Compound & Symmetry & Case & Method & Remark & Result & experiment \\
\hline
tetragonal CoPtFe & No. 107 & - & DFT (PBE) & - & free-carrier plasma energy in the c direction 5.041 eV; ⟨ρλ⟩ (orientational average) 8.305 10⁻¹⁶ Ω m²; product of resistivity and electron mean free path in the ab plane 6.791 10⁻¹⁶ Ω m²; out-of-plane (c-axis) ρλ product 14.98 10⁻¹⁶ Ω m² & - \\
tetragonal CuAlS$_2$ & No. 122 & on the lattice of CuAlSe2 & DFT (PBE) & without LO-TO splitting & highest Γ-point phonon frequency 340 1/cm & - \\
tetragonal MgLaLuO$_4$ & No. 107 & at 3 GPa & MACE-MPA-0 (machine-learned potential) & - & volume 12.5 Å^3/atom & - \\
tetragonal HgZnSiS$_4$ & No. 82 & - & MS2 & - & electron effective mass m* 0.25 m_0 & - \\
Sn & P63/mmc & -0.8% biaxial strain in the (11-20) plane & DFT (PBEsol) & - & electronic DOS in a window of about ±0.2 eV centered on the Fermi energy 0.044 states/eV per atom; strain energy per atom 1.169 meV/atom; average in-plane normal stress (+ tensile, − compressive) -0.668 GPa & - \\
cubic Au$_3$Ag & No. 221 & on the lattice of Au3Zn & DFT (PBEsol) & - & Hill shear modulus 37.66 GPa; Hill Young's modulus E$_H$ 106.2 GPa; C$_{11}$ 225.1 GPa; C$_{12}$ 183.2 GPa; C$_{44}$ 55.78 GPa; VRH Poisson's ratio 0.410 & - \\
pyrochlore Cd$_2$Os$_2$O$_7$ & - & - & DFT (PBE) & doubtful: it includes the strain energy of another functional's geometry & enthalpy of formation -1.01 eV per atom & - \\
R8 Si & - & - & DFT (PBEsol) & doubtful & Hill shear modulus 61.09 GPa; Hill Young's modulus E$_H$ 148.2 GPa; VRH Poisson's ratio 0.213; hardness (Vickers, empirical estimate) 9.224 GPa; v$_L$ (polycrystal) 7.987 km/s; transverse wave speed c$_T$ in a polycrystalline solid 4.822 km/s & Si (Fd-3m): shear modulus = 65 GPa, Young's modulus = 162 GPa, longitudinal speed of sound = 8.929 km/s (298 K, quasi-isotropic), transverse speed of sound = 5.35 km/s (298 K, isotropic average from elastic moduli); Si (cubic, Fd-3m): Knoop hardness = 1150 kgf/mm² (298 K); Si (diamond cubic, Fd-3m): Poisson's ratio = 0.28 (300 K, (100) orientation) \\
cubic Li$_2$Se & No. 225 & - & PW91 & - & VRH Poisson's ratio 0.172; v$_L$ (polycrystal) 4.657 km/s; transverse wave speed c$_T$ in a polycrystalline solid 2.931 km/s; θ$_D$^el 363.5 K & - \\
In2Ga2N3As & R3m & - & r2SCAN meta-GGA & - & theoretical density 6.160 g/cm³; average nearest-neighbor distance 2.084 Å; a-axis length 3.238 Å; c 43.30 Å; ⟨d⟩ from the N site to its 4 NNs 2.034 Å & - \\
PbSe & - & 2D sheet & PET-OMAD-S (machine-learned potential) & without LO-TO splitting & highest Γ-point phonon frequency 163 1/cm & - \\
tetragonal TaVO$_5$ & No. 129 & - & mBJ & - & calculated lowest direct band-gap energy E$_{dir}$ 2.832 eV & - \\
rhombohedral CsLaCl$_4$ & No. 166 & at 3 GPa & WC & - & lowest q = 0 optical phonon frequency ν$_{opt}$ (minus sign if imaginary) 46.55 1/cm & - \\
LaNi2Ge2 & I4/mmm & -0.5% uniaxial strain along [001] & PET-OMat-S (machine-learned potential) & without LO-TO splitting & highest Γ-point phonon frequency 233 1/cm & - \\
hexagonal IrCu & No. 187 & +1.5% biaxial strain in the (0001) plane & DFT (PBEsol) & - & lowest q = 0 optical phonon frequency ν$_{opt}$ (minus sign if imaginary) 111.3 1/cm & - \\
trigonal CdZn$_5$STe$_5$ & No. 156 & - & DFT (PBEsol) & - & a-axis length 4.246 Å; c 21.05 Å; theoretical density 5.606 g/cm³; average nearest-neighbor distance 2.570 Å & - \\
Ta3Nb2C5 & C2/m & -2.4% biaxial strain in the (001) plane & DFT (PBE) & - & volume 10.9 Å^3/atom & - \\
orthorhombic InLiMn$_2$O$_4$ & No. 25 & - & DFT (PBE) & doubtful: it includes the strain energy of another functional's geometry & enthalpy of formation -1.55 eV per atom & - \\
monoclinic ZrSi$_7$C$_8$ & No. 6 & - & r2SCAN meta-GGA & - & enthalpy of formation -0.24 eV per atom & - \\
cubic MgEu & No. 221 & -3% uniaxial strain along [001] & r2SCAN meta-GGA & doubtful & electronic DOS in a window of about ±0.2 eV centered on the Fermi energy 1.514 states/eV per atom; spin polarisation in the vicinity of the Fermi level 51.73 % & - \\
rhombohedral HfVMoC$_2$ & No. 160 & - & PET-OMAD-S (machine-learned potential) & without LO-TO splitting & highest Γ-point phonon frequency 676 1/cm & - \\
tetragonal ordered Cd$_{0.2}$Mg$_{0.8}$O & No. 119 & +1.6% biaxial strain in the (001) plane & PET-OMat-S (machine-learned potential) & - & strain energy per atom 1.938 meV/atom; average in-plane normal stress (+ tensile, − compressive) 1.341 GPa & - \\
B2 RuAl & No. 221 & -3% uniaxial strain along [001] & DFT (PBEsol) & - & theoretical density 8.153 g/cm³; average nearest-neighbor distance 2.569 Å; shortest bond length from Ru to its first coordination sphere 2.569 Å; distance from Ru to its farthest first-shell neighbor 2.569 Å; mean ε$_{trans}$ 0.989 % & unstrained RuAl (CsCl type (B2), Pm-3m): density = 7.87 g/cm³ (theoretical density) \\
ordered In$_{0.5}$Ga$_{0.5}$Se$_{0.75}$Te$_{0.25}$ & - & 2D sheet & DFT (PBEsol) & doubtful & ionization energy 5.25 eV & - \\